Simulation summary

Crystal  Symmetry  System  Method  Remark  Result
MoReS4  P-6m2  at 6 GPa  DFT-LDA  -  density of states within about 0.2 eV of the Fermi energy 0.541 states/eV per atom
Ge₂S₂SeTe  -  sheet, +1.6% biaxial strain in its plane  DFT (PBE)  -  density of states within about 0.2 eV of the Fermi energy 0.322 states/eV per atom; elastic strain energy 5.049 meV per atom; average in-plane stress (tensile positive) 1.349 N/m
CHfN₄Ti₄  Imm2  -  DFT-LDA  -  density of states within about 0.2 eV of the Fermi energy 0.359 states/eV per atom
ordered In₀.₇₅Ga₀.₂₅Se  Cmmm  +3% uniaxial strain along [001], other dimensions held  DFT (PBEsol)  -  density of states within about 0.2 eV of the Fermi energy 0.402 states/eV per atom; uniaxial tensile stress (negative in compression) 2.186 GPa
intermetallic YAuCu₄  F4̄3m  +3% biaxial strain in the (001) plane  DFT (PBEsol)  -  density of states within about 0.2 eV of the Fermi energy 0.532 states/eV per atom
intermetallic IrAg  R3̄m  -  DFT-LDA  -  density of states within about 0.2 eV of the Fermi energy 1.255 states/eV per atom; Fermi-surface average of vF 3.502 10⁵ m/s; largest single-site spin moment (m_max) 0.000 Bohr magnetons
AsIInSc  P6̄m2  at 3 GPa  DFT (PBE)  -  density of states within about 0.2 eV of the Fermi energy 0.508 states/eV per atom
In₃STe₂  P3̄m1  -  r2SCAN meta-GGA  -  density of states within about 0.2 eV of the Fermi energy 0.414 states/eV per atom
tantalum molybdenum chromium nitride TaMo₂CrN₄  P3m1  -  DFT (PBE)  doubtful  density of states within about 0.2 eV of the Fermi energy 0.397 states/eV per atom
titanium mercury lead carbide Ti₄HgPbC₂  P6̄m2  +0.5% biaxial strain in the (11-20) plane  DFT (PBEsol)  -  density of states within about 0.2 eV of the Fermi energy 0.411 states/eV per atom; elastic strain energy 0.675 meV per atom; avg. in-plane stress (+ = tension) 1.460 GPa
L21 Ag₂InLa  -  +1.5% biaxial strain in the (110) plane  DFT (PBEsol)  -  density of states within about 0.2 eV of the Fermi energy 0.404 states/eV per atom; Fermi-surface average of vF 5.952 10⁵ m/s; elastic strain energy 2.949 meV per atom; avg. in-plane stress (+ = tension) 1.401 GPa
As₂Pd  I4/mmm  -  vdW-DF-C09  -  density of states within about 0.2 eV of the Fermi energy 0.434 states/eV per atom; Fermi-surface average of vF 7.631 10⁵ m/s
HfSi (hafnium monosilicide)  Cmmm  -  rSCAN  -  density of states within about 0.2 eV of the Fermi energy 0.389 states/eV per atom
ScBN2  P4/mmm  -  DFT (PBEsol)  doubtful  density of states within about 0.2 eV of the Fermi energy 0.155 states/eV per atom
tantalum vanadium sulfide TaVS₅  I4mm  -  RPBE  -  density of states within about 0.2 eV of the Fermi energy 0.563 states/eV per atom
ordered GeS₁.₅Se₀.₅  P3m1  on the lattice of Ti2S3Se  r2SCAN meta-GGA  -  density of states within about 0.2 eV of the Fermi energy 0.134 states/eV per atom